DFT results

InAs (space group F4̄3m, #216), under (001)[100] shear, all other stress components relaxed by r2SCAN → energy increase ΔE relative to the unsheared crystal at 21% shear strain 147.2 meV/atom, energy increase ΔE relative to the unsheared crystal at 24.5% shear strain 198.3 meV/atom, energy increase ΔE relative to the unsheared crystal at 28% shear strain 255.8 meV/atom, energy increase ΔE relative to the unsheared crystal at 29.8% shear strain 286.7 meV/atom, energy increase ΔE relative to the unsheared crystal at 30.6% shear strain 313.5 meV/atom
indium gallium oxide (amorphous, 3 In per 1 Ga), In atom (bonded to 5 O; to 6 O without the defect; 2.52 Å from the defect) at an O vacancy with one H 2.6 Å away (charge -1; as H on metal; the missing O was bonded to 3 In; the metals nearest to the vacant site are In at 1.6 Å, In at 2.2 Å, In at 2.5 Å, In at 2.8 Å and Ga at 3.0 Å) by HSE06 on r²SCAN geometries (remark: such values missed their lab check, which had only other elements; a learned potential made the glass; it may ionize in a larger cell; metals trap two of the electrons, and in HSE06 such forms are almost never as stable as charge +1) → quadrupole coupling constant C_Q of ¹¹⁵In 252 MHz
4H-SiC (space group P63mc), Mg on Si's site next to P on Si's site, 4H polytype, charge -1, on the Si site with 4 C at 1.88 to 1.89 Å, atom: Mg with 4 C at 2.07 to 2.11 Å, part of the defect by r2SCAN → ground-state q_Bader(Mg) 1.56 e
AlTi (space group P4/mmm, #123), Cl interstitial (Clᵢ), preferred site, Cl with 1 Al and 4 Ti as neighbors, host Al displaced from regular lattice positions by r2SCAN (remark: run without spin, though r2SCAN would give the crystal moments) → lowest of the three local vibrational mode energies of Cl (host atoms fixed) 43 meV, energy quantum of the second-highest of the three localised chlorine vibrations with the host held fixed 43 meV, ħω_max of the three Cl modes (fixed host) 49 meV
decomposition of Al(C₂H₅)₃* to Al(C₂H₅)₂* + C₂H₅* on C₂H₅-covered Al/Rh-terminated RhAl(110) at 4.0 C₂H₅/nm², 1.01 nm² surface supercell by harmonic transition-state theory on optB88-vdW//rev-vdW-DF2 (remark: the same calculation in rev-vdW-DF2 missed its lab check on clean surfaces' barriers; it may split as it lands; the barrier may be too high, as the path starts above the reactants' lowest state; the layer rearranges into a higher form than its reference, and a lower one may exist; the saddle is mainly another motion than the bond's breaking; may be too fast, as any rise to the separated fragments isn't counted) → log10 of the rate constant of the forward reaction in s⁻¹ at 200 °C 4.0, log10 of the rate constant of the forward reaction in s⁻¹ at 300 °C 5.4, log10 of the rate constant of the forward reaction in s⁻¹ at 400 °C 6.5
Sb_5 cluster on TiN(111) with NH at 100% of the next-layer N sites, lowest-energy geometry found, no chemical reaction with the support by RPBE (remark: the same calculation in r2SCAN+rVV10 missed its lab check; the intact adatom is only metastable; another search's cluster is lower in this method; an idealized termination) → island binding energy per atom with respect to well-separated adatoms (> 0 if bound) 1.86 eV, binding energy of one atom to the rest of the adsorbed cluster, relative to an isolated adatom (positive if bound) 1.33 eV
the reaction H2* → 2 H* on Al/Ir-terminated IrAl(110) precovered with 2.9 N(CH3)2 per nm², 1.02 nm² cell by rev-vdW-DF2 (remark: this method missed its lab check on clean surfaces' barriers; the saddle is mainly another motion than the bond's breaking; the clean surface's value is doubtful) → difference in gas-referenced transition-state energy between the covered and clean surfaces (covered − clean) 0.09 eV
HfO2 (space group Pca21), F on O's site next to Sc on Hf's site, charge -1, spin 1/2, on the O site with 3 Hf at a mean 2.10 Å, about C1 symmetry, nucleus: Hf with 7 O at 2.06 to 2.25 Å, 3.44 Å from the atom with the most spin by PBEsol on HSE06 geometries (remark: hardly checked against measurements for such a metal; this charge is never the stable one; the electron may be partly the host's own; the orbital term is left out, and may be large; the isotropic part lacks core polarization) → isotropic hyperfine coupling constant of ¹⁷⁷Hf -6.52 MHz, ¹⁷⁷Hf anisotropic hyperfine parameter b (A∥ = a + 2b) 2.32 MHz
P21/c monoclinic phase of HfO₂ with Ce dopants occupying 12.5% of cation sites, epitaxially strained to the (001) plane of the polar phase at 0% biaxial strain, in its own lowest-energy orientation, single Hf₂₈Ce₄O₆₄ SQS by r²SCAN+rVV10 (remark: not checked against measurements) → relative energy with respect to the ferroelectric Pca2_1 film -6.8 meV per formula unit
Si₀.₅Ge₀.₅(100) decorated with OH on each dimer's Si atom and H on its Ge atom, zigzag along the row, gain peak (mostly the symmetric C-H stretch of CH3 bonded to Si; the lower in wavenumber of 2 such) in the infrared difference spectrum (after less before, reacting groups only, field normal to the surface, 20 cm-1 line width) of the step O-H* + SiMe3(NMe2) → O-SiMe3* + HNMe2, 1.2 nm² supercell by r²SCAN+rVV10 (remark: one random arrangement of the alloy; the product may have lower forms) → ω_harm 2992 cm-1
Ru (space group P6₃/mmc, #194), brittle cleavage along a (0001) sheet of Co solutes occupying Ru lattice sites, cobalt sheet concentration 5.26/nm², equivalent to 1 in every 3 primitive planar cells, neutral supercell, split at an interlayer distance of 2.13 Å by r2SCAN → unrelaxed E_sep (opening δ = 2.2 Å) 5.044 J/m², rigid separation energy in the large-separation limit 5.516 J/m²
ZnGaInO₄ (space group P2/m, #10), F–Si defect pair (Fᵢ–Si_Ga), ordered cations, spin moment of 2 μB in the +2 charge state and 1 μB in the +1 charge state by DD-r²SCAN (remark: the same atoms are lower as another defect; the pair isn't bound at some charges; from an extrapolated curve; such barriers missed their lab check, and real ones can be far lower) → classical thermal barrier for electron capture from the 1D configuration-coordinate model, starting charge state +2 0.58 eV
an O vacancy holding one H in amorphous In-Al-Zn oxide (In:Al:Zn = 3:1:2), mean over sites by HSE06 + transition-state theory with r²SCAN prefactors (remark: a learned potential made the glass; not checked against measurements; in r2SCAN it would probably ionise first at some sites) → log10 of the jump rate in Hz at 100 °C, lowest-barrier H hop between metal neighbours, charge state +1 -5.0, log10 of the jump rate in Hz at 250 °C, lowest-barrier H hop between metal neighbours, charge state +1 0.3, log10 of the jump rate in Hz at 400 °C, lowest-barrier H hop between metal neighbours, charge state +1 3.2
Ta at the coincidence interface of Rh(111) with Ta-terminated WC-type TaN(0001), substituting on the most compressed Rh site, one solute atom per 1.00 nm², matched at 16:13 surface cells, rotated by 13.9°, TaN strained by 1.5% and 1.5% by r2SCAN (remark: not checked against measurements; an idealized interface, with no sites tried inside the TaN) → ΔE_seg (bulk Rh substitutional reference, negative = exothermic segregation) 0.37 eV
HfN (space group Fm3̄m, #225), bound Br–vacancy pair, with the vacancy on the Hf site,, Br adjacent to 6 N and 4 Hf, including the cost of creating the vacancy, HBr as Br source with H₂ as by-product, elemental reservoir for the removed Hf by RPBE on rescaled r²SCAN geometries (remark: not checked against measurements) → dissolution energy neglecting zero-point vibrations 6.81 eV, ΔE_sol (with r2SCAN ZPE correction) 6.83 eV
reaction Rh(C2H4)2(Cp)* → Rh(cyclo[CCHCHCHCH])(C2H4)2* + H* on Rh(211) precovered with 7.9 NH per nm², 1.78 nm² surface supercell by RPBE//rev-vdW-DF2 (remark: the clean surface was searched harder than the layer; it binds differently on the clean surface; the clean surface's value is doubtful) → difference in gas-referenced transition-state energy between the covered and clean surfaces (covered − clean) 1.38 eV